compound  system  functional  remark  total electron-impact ionization cross section at 50 eV [Å²]  total electron-impact ionization cross section at 70 eV [Å²]  total electron-impact ionization cross section at 100 eV [Å²]  total electron-impact ionization cross section at 200 eV [Å²]  total electron-impact ionization cross section at 500 eV [Å²]  total electron-impact ionization cross section at 1000 eV [Å²]
gaseous TiMe2  name: dimethyltitanium  binary-encounter-Bethe (BEB) theory on Hartree-Fock orbitals with an ωB97M-V threshold  not checked against measurements; Hartree-Fock's electronic state may differ from DFT's  10.5  10.8  10.4  8.16  4.77  2.89
gaseous Ge(NHMe)(NEtMe)  name: (ethylmethylamido)(methylamido)germanium  binary-encounter-Bethe (BEB) theory on Hartree-Fock orbitals with an ωB97M-V threshold  not checked against measurements  18.8  19.7  19.0  14.8  8.60  5.19
gaseous W(PF3)2  name: bis(trifluorophosphine)tungsten  binary-encounter-Bethe (BEB) theory on Hartree-Fock orbitals with an ωB97M-V threshold  not checked against measurements; Hartree-Fock's electronic state may differ from DFT's  14.0  15.6  16.0  13.9  8.82  5.54
gaseous V(OMe)  name: methoxovanadium  binary-encounter-Bethe (BEB) theory on Hartree-Fock orbitals with an ωB97M-V threshold  not checked against measurements; Hartree-Fock's electronic state may differ from DFT's  8.11  8.49  8.31  6.79  4.14  2.56
gaseous Co(acac)  name: (acetylacetonato)cobalt  binary-encounter-Bethe (BEB) theory on Hartree-Fock orbitals with an ωB97M-V threshold  not checked against measurements; Hartree-Fock's electronic state may differ from DFT's  14.3  15.6  15.7  13.3  8.30  5.18
gaseous Ni(acac)  name: (acetylacetonato)nickel  binary-encounter-Bethe (BEB) theory on Hartree-Fock orbitals with an ωB97M-V threshold  not checked against measurements; Hartree-Fock's electronic state may differ from DFT's  13.8  15.2  15.4  13.1  8.24  5.17
gaseous Al(iPr)Cl  name: chloro(isopropyl)aluminium  binary-encounter-Bethe (BEB) theory on Hartree-Fock orbitals with an ωB97M-V threshold  not checked against measurements  14.0  14.5  13.8  10.6  6.06  3.63
gaseous Si(OH)2(OMe)  name: dihydroxo(methoxo)silicon  binary-encounter-Bethe (BEB) theory on Hartree-Fock orbitals with an ωB97M-V threshold  not checked against measurements  9.11  10.1  10.2  8.51  5.20  3.21
gaseous W(N2)  name: (dinitrogen)tungsten  binary-encounter-Bethe (BEB) theory on Hartree-Fock orbitals with an ωB97M-V threshold  not checked against measurements; its ionization threshold is unsure; Hartree-Fock's electronic state may differ from DFT's; a ground state's spin is unsure  8.44  8.59  8.20  6.45  3.81  2.32
gaseous TiCl  name: titanium monochloride  binary-encounter-Bethe (BEB) theory on Hartree-Fock orbitals with an ωB97M-V threshold  not checked against measurements; Hartree-Fock's electronic state may differ from DFT's  7.50  7.57  7.16  5.54  3.23  1.95
gaseous W(OH)4  name: tetrahydroxotungsten  binary-encounter-Bethe (BEB) theory on Hartree-Fock orbitals with an ωB97M-V threshold  not checked against measurements; Hartree-Fock's electronic state may differ from DFT's  10.7  11.7  11.9  10.1  6.27  3.89
gaseous RhCp(SMe2)  name: (cyclopentadienyl)(dimethyl sulfide)rhodium  binary-encounter-Bethe (BEB) theory on Hartree-Fock orbitals with an ωB97M-V threshold  not checked against measurements; Hartree-Fock's electronic state may differ from DFT's; a ground state's spin is unsure  25.5  26.7  25.9  20.6  12.1  7.32
gaseous SiH2(NSi2H6)  name: (disilylamido)dihydridosilicon  binary-encounter-Bethe (BEB) theory on Hartree-Fock orbitals with an ωB97M-V threshold  not checked against measurements  13.4  13.7  12.9  9.74  5.48  3.26
gaseous InMe(dmae)  name: (2-dimethylaminoethoxo)(methyl)indium  binary-encounter-Bethe (BEB) theory on Hartree-Fock orbitals with an ωB97M-V threshold  not checked against measurements  19.1  20.6  20.3  16.6  10.0  6.16
gaseous FeCpEt(CO)  name: carbonyl(cyclopentadienyl)(ethyl)iron  binary-encounter-Bethe (BEB) theory on Hartree-Fock orbitals with an ωB97M-V threshold  not checked against measurements; Hartree-Fock's electronic state may differ from DFT's; a ground state's spin is unsure  19.8  21.4  21.4  17.8  10.9  6.71
gaseous As(NH2)2  name: diamidoarsenic  binary-encounter-Bethe (BEB) theory on Hartree-Fock orbitals with an ωB97M-V threshold  not checked against measurements  8.75  9.09  8.73  6.80  3.94  2.37